Relaxed structures from a DFT study of Pt at the Σ5 (210)[001] symmetric tilt grain boundary in fcc Cu

They can include metastable forms and reference structures, such as a clean host or a free molecule. Learned potentials proposed many of the starting structures, and made any amorphous part.

A slab (Cu179Pt), relaxed in r2SCAN with the first 30 atoms held:
180
Lattice="10.727 0 0 3.5757 7.9954 0 0 0 36.25" pbc="T T F"
Cu 2.678 0.809 16.051
Cu 6.254 0.809 16.051
Cu 9.829 0.809 16.051
Cu 4.466 4.806 16.051
Cu 8.042 4.806 16.051
Cu 11.617 4.806 16.051
Cu 4.466 2.399 16.594
Cu 8.042 2.399 16.594
Cu 11.617 2.399 16.594
Cu 6.254 6.396 16.594
Cu 9.829 6.396 16.594
Cu 13.405 6.396 16.594
Cu 2.678 3.949 17.728
Cu 6.254 3.949 17.728
Cu 9.829 3.949 17.728
Cu 4.466 7.947 17.728
Cu 8.042 7.947 17.728
Cu 11.617 7.947 17.728
Cu 4.466 2.401 18.861
Cu 8.042 2.401 18.861
Cu 11.617 2.401 18.861
Cu 6.254 6.399 18.861
Cu 9.829 6.399 18.861
Cu 13.405 6.399 18.861
Cu 2.678 0.811 19.405
Cu 6.254 0.811 19.405
Cu 9.829 0.811 19.405
Cu 4.466 4.809 19.405
Cu 8.042 4.809 19.405
Cu 11.617 4.809 19.405
Cu 0.887 1.628 6.484
Cu 4.463 1.628 6.484
Cu 8.038 1.629 6.484
Cu 2.675 5.626 6.484
Cu 6.251 5.626 6.484
Cu 9.826 5.626 6.484
Cu 2.675 3.209 7.158
Cu 6.25 3.21 7.158
Cu 9.826 3.209 7.158
Cu 4.463 7.207 7.158
Cu 8.039 7.207 7.158
Cu 11.614 7.207 7.158
Cu 2.675 0.794 7.907
Cu 6.251 0.794 7.907
Cu 9.826 0.794 7.907
Cu 4.463 4.792 7.907
Cu 8.039 4.791 7.907
Cu 11.614 4.791 7.907
Cu 4.463 2.427 8.762
Cu 8.039 2.427 8.763
Cu 11.614 2.427 8.762
Cu 6.251 6.425 8.763
Cu 9.827 6.425 8.763
Cu 13.402 6.425 8.763
Cu 0.888 0.022 9.556
Cu 4.464 0.022 9.556
Cu 8.039 0.022 9.556
Cu 2.676 4.02 9.556
Cu 6.251 4.02 9.556
Cu 9.827 4.02 9.556
Cu 2.677 1.611 10.347
Cu 6.252 1.611 10.347
Cu 9.828 1.611 10.347
Cu 4.465 5.609 10.347
Cu 8.04 5.609 10.347
Cu 11.616 5.609 10.347
Cu 4.465 3.21 11.155
Cu 8.041 3.21 11.155
Cu 11.616 3.21 11.155
Cu 6.253 7.208 11.155
Cu 9.829 7.208 11.155
Cu 13.404 7.208 11.155
Cu 0.889 0.815 11.95
Cu 4.465 0.815 11.95
Cu 8.041 0.815 11.95
Cu 2.677 4.813 11.95
Cu 6.253 4.812 11.95
Cu 9.828 4.812 11.95
Cu 2.677 2.42 12.755
Cu 6.253 2.42 12.755
Cu 9.828 2.42 12.754
Cu 4.465 6.418 12.755
Cu 8.04 6.417 12.755
Cu 11.616 6.417 12.755
Cu 2.677 0.02 13.562
Cu 6.253 0.02 13.562
Cu 9.828 0.02 13.563
Cu 4.465 4.017 13.562
Cu 8.041 4.017 13.562
Cu 11.616 4.017 13.562
Cu 0.889 1.603 14.326
Cu 4.465 1.603 14.326
Cu 8.041 1.603 14.325
Cu 2.677 5.601 14.325
Cu 6.253 5.601 14.325
Cu 9.829 5.601 14.325
Cu 2.678 3.242 15.161
Cu 6.254 3.242 15.161
Cu 9.829 3.241 15.161
Cu 4.466 7.239 15.162
Cu 8.042 7.24 15.161
Cu 11.617 7.239 15.162
Cu 2.678 3.24 20.296
Cu 6.254 3.24 20.295
Cu 9.83 3.24 20.295
Cu 4.466 7.238 20.295
Cu 8.041 7.238 20.295
Cu 11.617 7.238 20.295
Cu 0.89 1.601 21.133
Cu 4.465 1.601 21.133
Cu 8.041 1.601 21.133
Cu 2.678 5.599 21.133
Cu 6.253 5.599 21.133
Cu 9.829 5.599 21.133
Cu 2.676 0.018 21.888
Cu 6.252 0.018 21.885
Cu 9.828 0.018 21.886
Cu 4.464 4.015 21.887
Cu 8.04 4.016 21.886
Cu 11.616 4.015 21.887
Cu 2.676 2.417 22.707
Cu 6.251 2.417 22.703
Cu 9.827 2.417 22.705
Cu 4.464 6.414 22.704
Cu 8.039 6.414 22.703
Cu 11.615 6.413 22.703
Cu 0.888 0.81 23.508
Cu 4.464 0.81 23.507
Cu 8.04 0.809 23.508
Cu 2.676 4.806 23.51
Cu 6.252 4.807 23.508
Cu 9.827 4.807 23.509
Cu 4.465 3.209 24.296
Cu 8.039 3.209 24.293
Cu 11.615 3.209 24.297
Cu 6.252 7.207 24.294
Cu 9.827 7.208 24.291
Cu 13.402 7.207 24.291
Cu 2.676 1.606 25.111
Cu 6.251 1.607 25.105
Cu 9.826 1.607 25.106
Cu 4.462 5.603 25.107
Cu 8.04 5.604 25.105
Cu 11.614 5.604 25.105
Cu 0.884 0.002 25.903
Cu 4.465 0.003 25.903
Cu 8.037 0.003 25.904
Cu 2.676 4 25.908
Cu 6.251 4.002 25.907
Cu 9.823 4.003 25.906
Cu 4.466 2.417 26.704
Cu 8.036 2.418 26.696
Cu 11.608 2.415 26.702
Cu 6.25 6.407 26.693
Cu 9.825 6.415 26.697
Cu 13.4 6.414 26.697
Cu 2.674 0.828 27.479
Cu 6.255 0.826 27.496
Cu 9.817 0.82 27.494
Cu 4.467 4.819 27.498
Cu 8.032 4.817 27.498
Cu 11.611 4.815 27.488
Cu 2.672 3.191 28.342
Cu 9.824 3.183 28.348
Cu 4.439 7.18 28.329
Cu 8.059 7.182 28.327
Cu 11.611 7.184 28.348
Cu 6.249 3.198 28.356
Cu 0.861 1.615 29.113
Cu 4.488 1.619 29.113
Cu 8.035 1.604 29.096
Cu 2.664 5.6 29.09
Cu 6.252 5.606 29.132
Cu 9.83 5.599 29.088
Cu 6.257 0.016 29.783
Cu 9.813 0.015 29.783
Cu 4.45 4.026 29.777
Cu 8.047 4.018 29.779
Cu 11.611 4.025 29.772
Pt 2.675 0.038 29.873
